| Compound | System | Functional | Remark | Result |
|---|---|---|---|---|
| isolated neutral He–Si atom pair | for the lowest state found, signed by the polarity of the silicon end | scalar-relativistic r²SCAN | - | dipole moment (0.25 Å apart) -1.35 D; dipole moment (0.3 Å apart) -1.14 D; dipole moment (0.35 Å apart) -1.00 D; dipole moment (0.4 Å apart) -1.03 D; dipole moment (0.45 Å apart) -1.15 D; dipole moment (0.5 Å apart) -1.28 D |
| gaseous SiPhF2 | name: difluoro(phenyl)silicon | ωB97M-V without VV10//ωB97X-D3(BJ) | - | dipole moment 2.72 D |
| gaseous GaH2(SiH3) | - | PBE0-D3(BJ) | - | dipole moment 0.13 D; HOMO energy -7.63 eV; theoretical HOMO-LUMO gap 5.50 eV; zero-point energy 96.9 kJ/mol; standard entropy at 298 K 309 J/(mol K); harmonic wavenumber of the strongest infrared band 1963 cm-1 |
| gaseous Cr(hfac)3 | from the crystal with space group P21/c, 4 formula units per primitive cell | rev-vdW-DF2 | - | dipole moment 0.02 D; mean Cr-O bond length 1.949 Å |
| gaseous SiMe3(Me-amd) | name: (N,N'-dimethylacetamidinato)trimethylsilane | ωB97M-V without VV10//ωB97X-D3(BJ) | - | dipole moment 2.25 D |
| isolated neutral Rb–Bi atom pair | for the lowest state found, signed by the polarity of the bismuth end | scalar-relativistic r²SCAN | - | dipole moment (1.4 Å apart) -6.35 D; dipole moment (1.5 Å apart) -6.47 D; dipole moment (1.6 Å apart) -6.53 D; dipole moment (1.8 Å apart) -6.60 D; dipole moment (2 Å apart) -6.75 D; dipole moment (2.2 Å apart) -7.05 D |
| gaseous Zr(NiPr2)(OMe)3 | - | PBE0-D3(BJ) | - | dipole moment 0.33 D; HOMO energy -5.88 eV; theoretical HOMO-LUMO gap 5.61 eV; zero-point energy 833.9 kJ/mol; standard entropy at 298 K 673 J/(mol K); harmonic wavenumber of the strongest infrared band 1211 cm-1 |
| gaseous WF(OH) | name: fluoro(hydroxo)tungsten | ωB97M-V without VV10//ωB97X-D3(BJ) | a ground state's spin is unsure | dipole moment 3.11 D |